Simulation summary

1. K3HS2O8 (space group C2/c): DFT-r2SCAN density ρ 2.62 g/cm^3, E_hull (compound itself excluded from the hull) 0 meV per atom, atomisation energy per atom 4.25 eV/atom [experiment: density = 2.59 g/cm³ (monoclinic)]
2. CuZn2GaTe4 (space group I-42m): DFT-r2SCAN density ρ 5.76 g/cm^3, E_hull (compound itself excluded from the hull) 5 meV per atom, atomisation energy per atom 2.80 eV/atom
3. CsPb (space group Pm-3m): DFT-PBE density ρ 5.61 g/cm^3, E_hull (compound itself excluded from the hull) 403 meV per atom, atomisation energy per atom 1.69 eV/atom
4. Ba2GaF7 (space group C2/m): r2SCAN+rVV10 density ρ 5.09 g/cm^3, E_hull (compound itself excluded from the hull) 34 meV per atom, atomisation energy per atom 5.08 eV/atom
5. ferric oxyhydroxide (FeO(OH)) (space group Pca2_1): r2SCAN+U density ρ 4.64 g/cm^3, E_hull (compound itself excluded from the hull) 102 meV per atom [experiment: FeO(OH) (goethite, Pnma): density = 4.37 g/cm³ (from specific gravity)]
6. MnFe4S7 (space group C2): DFT-r2SCAN density ρ 3.28 g/cm^3, E_hull (compound itself excluded from the hull) 54 meV per atom, atomisation energy per atom 4.13 eV/atom
7. double perovskite La2MgSnO6: DFT-PBE density ρ 6.42 g/cm^3, E_hull (compound itself excluded from the hull) 11 meV per atom, atomisation energy per atom 5.97 eV/atom
8. ScNi4B (space group P6/mmm): DFT-PBE density ρ 6.83 g/cm^3, E_hull (compound itself excluded from the hull) 9 meV per atom, atomisation energy per atom 5.37 eV/atom, DOS(EF) 0.44 per eV per atom
9. CuMnTeO6 (space group C2): r2SCAN+U density ρ 5.88 g/cm^3, E_hull (compound itself excluded from the hull) 21 meV per atom
10. KOH·3H2O (space group Amm2): r2SCAN+rVV10 density ρ 1.70 g/cm^3, E_hull (compound itself excluded from the hull) 36 meV per atom, atomisation energy per atom 3.56 eV/atom
11. LuCd2 (space group P6/mmm): DFT-r2SCAN density ρ 9.60 g/cm^3, E_hull (compound itself excluded from the hull) -16 meV per atom, atomisation energy per atom 2.45 eV/atom, DOS(EF) 0.57 per eV per atom
12. NaBaSF (space group P4/nmm): DFT-r2SCAN density ρ 3.89 g/cm^3, atomisation energy per atom 4.37 eV/atom
13. Mn3Co3Sb2 (space group R-3m): DFT-r2SCAN density ρ 7.85 g/cm^3, atomisation energy per atom 3.77 eV/atom, DOS(EF) 0.59 per eV per atom
14. MnTi2Br6 (space group C2/m): r2SCAN+U+rVV10 density ρ 4.30 g/cm^3, E_hull (compound itself excluded from the hull) -1 meV per atom
15. Cs3LaBr6 (space group C2/c): r2SCAN+rVV10 density ρ 4.11 g/cm^3, E_hull (compound itself excluded from the hull) 16 meV per atom, atomisation energy per atom 3.72 eV/atom
16. Rh2CuPb (space group Fm-3m): DFT-r2SCAN density ρ 12.88 g/cm^3, E_hull (compound itself excluded from the hull) 30 meV per atom, atomisation energy per atom 4.42 eV/atom, DOS(EF) 0.40 per eV per atom
17. Ba6V2W2O17 (space group R-3m): DFT-r2SCAN density ρ 6.24 g/cm^3, E_hull (compound itself excluded from the hull) 4 meV per atom, atomisation energy per atom 6.19 eV/atom
18. Pd3Si (space group Pnma): DFT-PBE density ρ 9.71 g/cm^3, E_hull (compound itself excluded from the hull) -48 meV per atom, atomisation energy per atom 4.53 eV/atom, DOS(EF) 0.22 per eV per atom [experiment: density = 10.12 g/cm³ (Fe3C type)]
19. Cs2RbScBr6 (space group Fm-3m): r2SCAN+rVV10 density ρ 3.73 g/cm^3, E_hull (compound itself excluded from the hull) 36 meV per atom, atomisation energy per atom 3.57 eV/atom
20. PtIn6Ga2O8 (space group Fm-3m): r2SCAN+rVV10 density ρ 7.65 g/cm^3, E_hull (compound itself excluded from the hull) -37 meV per atom, atomisation energy per atom 4.70 eV/atom
21. Cs4PtCN2 (space group P4/mmm), no spin: DFT-r2SCAN density ρ 5.36 g/cm^3, atomisation energy per atom 3.53 eV/atom
22. LuYTa2O8 (space group C2): DFT-r2SCAN density ρ 8.63 g/cm^3, E_hull (compound itself excluded from the hull) 5 meV per atom, atomisation energy per atom 7.43 eV/atom
23. La2HgMnO6 (space group P2_1/c): DFT-PBE density ρ 7.63 g/cm^3, E_hull (compound itself excluded from the hull) 88 meV per atom, atomisation energy per atom 5.41 eV/atom
24. Cs3LiPb4 (space group Cmcm): DFT-r2SCAN density ρ 5.94 g/cm^3, E_hull (compound itself excluded from the hull) -19 meV per atom, atomisation energy per atom 2.27 eV/atom